{"formula": "CaCu5-type Ni5Yb", "case": "Co atom occupying a Ni lattice site (8-fold site), 1 of 30 replaced", "xc": "SOGGA", "remark": "4f moments left out", "average DOS within approximately ±0.4 eV of the Fermi level [states/eV per atom]": 1.438, "spin polarization ratio near the Fermi energy [%]": -38.88, "net spin magnetisation per cell [μ_B]": 13.89, "highest spin magnetic moment among all atomic sites [μ_B]": 1.607}
{"formula": "Hf7ZrN6", "sg": "Pm", "case": "neutral N vacancy (site 5 of 6), 28-atom cell", "xc": "HSE06 hybrid DFT", "average DOS within approximately ±0.4 eV of the Fermi level [states/eV per atom]": 0.276}
{"formula": "monoclinic AlV5", "sg": "C2/m", "xc": "HSE06 hybrid DFT", "average DOS within approximately ±0.4 eV of the Fermi level [states/eV per atom]": 0.608}
{"formula": "Li9Si2Ge", "sg": "Immm", "xc": "DFT (PBEsol)", "average DOS within approximately ±0.4 eV of the Fermi level [states/eV per atom]": 0.331, "formation energy referenced to the Fm-3m phases of Li3Ge and Li3Si [meV per atom]": 0.046}
{"formula": "monoclinic Mo6Ta5Zr", "sg": "C2/m", "case": "neutral missing Ta atom (site 3 of 3), 24 atoms per supercell", "xc": "r2SCAN+SOC", "average DOS within approximately ±0.4 eV of the Fermi level [states/eV per atom]": 0.954}
{"formula": "Sc2InSe", "sg": "R-3m", "xc": "r2SCAN meta-GGA", "average DOS within approximately ±0.4 eV of the Fermi level [states/eV per atom]": 0.479}
{"formula": "tetragonal Al8Mn4Ca", "sg": "I4/mmm", "xc": "HISS", "remark": "not the ground state; doubtful", "average DOS within approximately ±0.4 eV of the Fermi level [states/eV per atom]": 0.297}
{"formula": "orthorhombic Al3Pt5", "sg": "Pbam", "xc": "optB88-vdW", "average DOS within approximately ±0.4 eV of the Fermi level [states/eV per atom]": 0.290}
{"formula": "tetragonal VTa8", "sg": "I4/mmm", "case": "Sc atom occupying a Ta lattice site (14-fold site), 1 of 24 replaced", "xc": "HSE06 hybrid DFT", "average DOS within approximately ±0.4 eV of the Fermi level [states/eV per atom]": 1.132}
{"formula": "Sr2Pt4PdGa3", "sg": "P-4m2", "xc": "DFT (PBEsol)", "average DOS within approximately ±0.4 eV of the Fermi level [states/eV per atom]": 0.419}
{"formula": "trigonal Ni5Ru2Ge2Si2", "sg": "P3m1", "case": "Al atom occupying a Ni lattice site (next to 1 Ge, 3 Ni, 6 Ru and 4 Si), 1 of 15 replaced", "xc": "r2SCAN meta-GGA", "average DOS within approximately ±0.4 eV of the Fermi level [states/eV per atom]": 0.487}
{"formula": "cubic Ir3Cr", "sg": "Pm-3m", "case": "Ti atom occupying a Cr lattice site, 1 of 8 replaced", "xc": "HSE03", "average DOS within approximately ±0.4 eV of the Fermi level [states/eV per atom]": 0.569, "spin polarization ratio near the Fermi energy [%]": 34.40, "net spin magnetisation per cell [μ_B]": 10.44, "highest spin magnetic moment among all atomic sites [μ_B]": 2.928}
{"formula": "rock salt InP", "case": "Sn atom occupying a P lattice site, 1 of 27 replaced", "xc": "GAM", "remark": "doubtful", "average DOS within approximately ±0.4 eV of the Fermi level [states/eV per atom]": 0.423}
{"formula": "hexagonal PdTiGe", "sg": "P-62m", "xc": "v2-sregTM", "average DOS within approximately ±0.4 eV of the Fermi level [states/eV per atom]": 0.622}
{"formula": "Ba2AuSi", "sg": "R3m", "xc": "HSE06 hybrid DFT", "average DOS within approximately ±0.4 eV of the Fermi level [states/eV per atom]": 0.521}
{"formula": "hexagonal Zn2Sc", "sg": "P63/mmc", "case": "neutral missing Sc atom, 36 atoms per supercell", "xc": "DFT (PBEsol)", "average DOS within approximately ±0.4 eV of the Fermi level [states/eV per atom]": 0.775}
{"formula": "δ-Al3Pd2", "case": "Co atom occupying a Pd lattice site, 1 of 18 replaced", "xc": "HSE06 hybrid DFT", "remark": "doubtful: the average over energy may be far from the value at the Fermi level itself, and can even change the other way", "average DOS within approximately ±0.4 eV of the Fermi level [states/eV per atom]": 0.204}
{"formula": "ZrRhPdNi", "sg": "Pmmm", "case": "Zn substituting for Rh, 1 in 8", "xc": "N12", "average DOS within approximately ±0.4 eV of the Fermi level [states/eV per atom]": 0.676, "highest spin magnetic moment among all atomic sites [μ_B]": 0.000}
{"formula": "AuAg12Sn3", "sg": "Amm2", "case": "neutral Sn-on-Ag antisite (site 6 of 7), 32-atom cell", "xc": "r2SCAN meta-GGA", "average DOS within approximately ±0.4 eV of the Fermi level [states/eV per atom]": 0.268}
{"formula": "tetragonal Sc3Si2", "sg": "P4/mbm", "case": "neutral missing Sc atom (4-fold site), 30 atoms per supercell", "xc": "DFT-LDA", "average DOS within approximately ±0.4 eV of the Fermi level [states/eV per atom]": 0.926}
{"formula": "tetragonal Sn4Cu3AgNi8", "sg": "P4/mmm", "xc": "DFT (PBEsol)", "average DOS within approximately ±0.4 eV of the Fermi level [states/eV per atom]": 0.558}
{"formula": "1T-PtSe2", "case": "Ta atom occupying a Pt lattice site, 1 of 18 replaced", "xc": "r2SCAN+SOC", "average DOS within approximately ±0.4 eV of the Fermi level [states/eV per atom]": 0.262}
{"formula": "hexagonal Y2TeSe", "sg": "P63/mmc", "case": "I atom occupying a Se lattice site, 1 of 8 replaced", "xc": "OFR2", "average DOS within approximately ±0.4 eV of the Fermi level [states/eV per atom]": 0.434}
{"formula": "tetragonal SnSr2Sb2", "sg": "P4/mbm", "case": "neutral missing Sn atom, 30 atoms per supercell", "xc": "r2SCAN meta-GGA", "average DOS within approximately ±0.4 eV of the Fermi level [states/eV per atom]": 0.406}